First-principles data

The (F_{i} + P_{Si}) complex in 4H-silicon carbide (in its lowest form at each charge) was studied in DD-r2SCAN (remark: the pair may not be bound; its two charges lie on unlike sites or axes; not checked against measurements), where its transition level above valence band (+2/0) equals 0.64 eV, its pressure coefficient of the transition level's height above the valence band (+2/0) equals -4 meV/GPa and its pressure coefficient of the transition level's depth below the conduction band (+2/0) equals 7 meV/GPa.

Within r2SCAN with HSE06 band edges + a hydrogenic model with r2SCAN's band mass, interstitial Mg in Zn2SnO4 in P4122 (remark: a lower state may be missing; the host's gap may be too narrow) is found to have a transition level above valence band (+1/0) of 3.24 eV and a transition level below conduction band (+1/0) of 0.03 eV.

A Ta_{Al} center in ordered Sc0.125Al0.875N in Cm, no. 8 (an ordered alloy, on the 2a site with 4 N neighbours at a mean 1.91 Å) was studied in DD-RSH-CAM (remark: spin-orbit coupling matters here, and is left out; less sure for a partly filled d or f shell; a charge may not be stable), where its transition level above valence band (-1/-2) equals 5.91 eV and its transition level below conduction band (-1/-2) equals 0.11 eV.

A Si_{S} center in 2H-molybdenum disulfide in P6_3/mmc, no. 194 was studied in HSE06 (remark: not converged with the cell's size), where its transition level above valence band (0/-1) equals 0.43 eV and its transition level below conduction band (0/-1) equals 1.01 eV.

A Zn_{Mo} center in 2H-molybdenum diselenide was studied in DD-RSH-CAM, where its transition level above valence band (-1/-2) equals 1.07 eV and its transition level below conduction band (-1/-2) equals 0.31 eV.

Mn on Si's site in beta-Si3N4 in P63/m (net spin 3 μB at charge 0 and 4 μB at charge -1) was studied in r2SCAN (remark: this method missed its lab check), where its transition level above valence band (0/-1) equals 1.38 eV and its transition level below conduction band (0/-1) equals 3.61 eV.

A La_{Ge} center in alpha-germanium selenide was studied in HSE06 + a hydrogenic model with r2SCAN's band mass (remark: less sure for a partly filled d or f shell; this method missed its lab check), where its transition level above valence band (+1/0) equals 1.36 eV and its transition level below conduction band (+1/0) equals 0.01 eV.

an extra Co atom in fluorosilicate glass (SiOF) with 7% F (mean over cells' lowest sites) was studied in DD-PBE0 on r2SCAN geometries (remark: not checked against measurements; the glass is a bond-switching model), where its transition level above valence band (+2/+1) equals 5.23 eV.

Within HSE06, the (O_{i} + O_{i}) complex in IGZO (InGaZnO4) in P2/m, no. 10 (with its cations ordered, in its lowest form at each charge) (remark: the pair may not be bound; not checked against measurements) is found to have a transition level above valence band (+2/0) of 0.77 eV, a pressure coefficient of the transition level's height above the valence band (+2/0) of -22 meV/GPa and a pressure coefficient of the transition level's depth below the conduction band (+2/0) of 45 meV/GPa.

Within G0W0 from r2SCAN + r2SCAN+rVV10 relaxation energies, interstitial Mo in monoclinic As2Se3 in P21/c (remark: a lower state may be missing; less sure for a partly filled d or f shell; not converged with the cell's size; not checked against measurements) is found to have a transition level above valence band (+1/0) of 0.98 eV and a transition level above valence band (0/-1) of 1.42 eV.

Within DD-RSH-CAM, an As_{Ga} center in zinc-blende gallium antimonide in F-43m, no. 216 (remark: an unsure finite-size correction; spin-orbit coupling matters here, and is left out) is found to have a transition level above valence band (+1/0) of 0.41 eV and a transition level below conduction band (+1/0) of 0.60 eV.

A Cu_{In} center in zinc-blende indium phosphide (in its lowest form at each charge) was studied in DD-r2SCAN, where its transition level above valence band (-1/-2) equals 0.74 eV, its pressure coefficient of the transition level's height above the valence band (-1/-2) equals 4 meV/GPa and its pressure coefficient of the transition level's depth below the conduction band (-1/-2) equals 84 meV/GPa.